{"formula": "hexagonal hafnium diboride (HfB₂)", "sg": "P6/mmm", "case": "AlB2-type structure, in tension along [0001], other stresses relaxed", "xc": "r²SCAN", "lateral strain ε_lat normal to the plane containing the load axis and [21̄1̄0] at 30% longitudinal tensile strain [%]": -3.0, "lateral strain ε_lat normal to the plane containing the load axis and [21̄1̄0] at 32.5% longitudinal tensile strain [%]": -3.1, "lateral strain ε_lat normal to the plane containing the load axis and [21̄1̄0] at 35% longitudinal tensile strain [%]": -3.2, "lateral strain ε_lat normal to the plane containing the load axis and [21̄1̄0] at 37.5% longitudinal tensile strain [%]": -3.3, "lateral strain ε_lat normal to the plane containing the load axis and [21̄1̄0] at 40% longitudinal tensile strain [%]": -3.4}
{"formula": "WC", "sg": "P-6m2", "case": "Y migration by the vacancy mechanism, on W's site, paired with a vacancy of W", "xc": "optB86b-vdW on r2SCAN geometries", "remark": "the same calculation in r2SCAN missed its lab check; may not be converged with the cell's size", "diffusion activation energy at constant vacancy concentration [eV]": 2.90}
{"formula": "Ru(0001), with a quarter layer of O in hcp hollows (2×2)", "case": "band of the C-H stretch of CH3 bonded to N (the 3rd highest in wavenumber of 3 such; one mode per cell) at the reacting site after the step Ti(NMe2)4 → Ti(NMe2)3* + NMe2*, 1.0 nm² cell", "xc": "PBEsol", "remark": "the product may have lower forms", "average length of the bonds undergoing the stretching vibration [Å]": 1.164}
{"formula": "amorphous oxide of In and Ga in the atomic ratio 1:2", "case": "O atom (bonded to 3 Ga at 1.86 to 1.96 Å), defect-free, quenched sample 8", "xc": "LAK on r2SCAN geometries", "remark": "such values missed their lab check; a learned potential made the glass", "¹⁷O quadrupolar coupling constant C_Q [MHz]": 3.72}
{"formula": "NH₂ adsorbate on Ge(111) with a complete Ge–H termination layer", "case": "coverage 0.80 per nm², intact", "xc": "HSE06-D3//r2SCAN+rVV10", "remark": "not checked against measurements; at best metastable, as a reacted form is lower in r2SCAN+rVV10; a bond of the surface opens", "adsorption energy, negative when adsorption is favourable [eV]": -0.77}
{"formula": "substitutional La at the Zr site in an amorphous ZrO₂ stack between TiN(001) electrodes with 5.2 extra O/nm²", "case": "2.7 Å from the electrode's outer plane at interface 1, at a site bonded to 1 N + 6 O, 8.6×10¹³ per cm²", "xc": "PBEsol", "remark": "one site in one model; only its sign was checked against measurements", "Δφbn (positive if EWF rises) [eV]": 0.07}
{"formula": "bare (112̄0) face of 4H-SiC", "case": "surface Si atom (bonded to 3 C, and to C of the adsorbate; 0.1 Å below the adsorbate-free surface's top heavy atom; Si-C 1.80 to 1.94 Å, Si-adsorbate C 1.88 Å) beside intact adsorbed aniline, coverage 0.93 per nm²", "xc": "r2SCAN on r2SCAN+rVV10 geometries", "Si Bader charge (ground state) [e]": 2.78, "Bader charge on Si in the core-hole state, including the charge of the hole [e]": 1.92}
{"formula": "monoclinic hafnia", "case": "Cu–La complex (Cuᵢ–La_Hf), charge -1, spin 1/2, about C1 symmetry, nucleus: Cu with 3 O at 1.94 to 2.23 Å and 4 Hf at 2.59 to 2.77 Å, part of the defect and with the most spin", "xc": "HSE06", "remark": "not checked against measurements; this charge is never the stable one", "⁶³Cu quadrupole coupling constant CQ [MHz]": -53.6, "η_EFG": 0.25}
{"formula": "tetragonal Ru₂Al₃", "sg": "I4/mmm", "case": "Os2Al3-type structure, in shear on (110) along [1-10], other stresses relaxed", "xc": "r²SCAN", "strain perpendicular to the slip plane at a shear strain of 1.4% [%]": 0.0, "strain perpendicular to the slip plane at a shear strain of 3.5% [%]": 0.1, "strain perpendicular to the slip plane at a shear strain of 7% [%]": 0.3, "strain perpendicular to the slip plane at a shear strain of 10.5% [%]": 0.6, "strain perpendicular to the slip plane at a shear strain of 14% [%]": 1.1, "strain perpendicular to the slip plane at a shear strain of 17.5% [%]": 1.6}
{"formula": "the aqueous cleavage of the Si-N bond of Si(NH2)2F-N(SiH3)2 (a cluster model of silicon nitride) by H2PO4⁻", "case": "3 further explicit waters, etchant at 1 mol/L, associative path", "xc": "ωB97M-V/SMD//B3LYP-D4", "remark": "this method missed its lab check; in ωB97M-V/SMD it lies below a neighboring minimum, so is no barrier from that side", "Gibbs free energy of the fourth transition state (H transfer) relative to the separated reactants at 25 °C [kJ mol⁻¹]": -26.5}
{"formula": "slab model of the orthorhombic Pca21 Hf₀.₅Zr₀.₅O₂ (101) surface (free-standing, 8 cation layers)", "case": "polar axis c, Hf and Zr in alternate planes, with 1 NH3 taken up on each face per 37 Å² cell", "xc": "r2SCAN+rVV10", "remark": "not checked against measurements; it may have no barrier to the lower form; only metastable", "effective CN in cation plane 1, counted from the surface toward which the polarization points": 5.9, "effective CN in cation plane 2, counted from the surface toward which the polarization points": 6.4, "effective CN in cation plane 3, counted from the surface toward which the polarization points": 6.6, "effective CN in cation plane 4, counted from the surface toward which the polarization points": 6.5, "effective CN in cation plane 5, counted from the surface toward which the polarization points": 6.3, "effective CN in cation plane 6, counted from the surface toward which the polarization points": 6.5}
{"formula": "amorphous porous organosilicate (SiCOH) with a 2:3 molar ratio of methyl groups to silicon (Si₂₇C₁₈O₄₅H₅₄ structural model)", "case": "reaction Si-CH3 + CH3OH → Si-OCH3 + CH4 of one molecule with one Si-CH3 bond, at one 1.84 Å bond picked for a low transition state, with the attacked Si bonded to 3 O and 1 C, and the leaving C to 3 H and 1 Si at angles of 111°, 111° and 112° to the bond", "xc": "PBE0-D3(BJ) on r2SCAN+rVV10 geometries", "remark": "not checked against measurements; the glass is a bond-switching model", "energy of the pre-reaction complex relative to the gas-phase molecule and the bare glass [eV]": -0.57}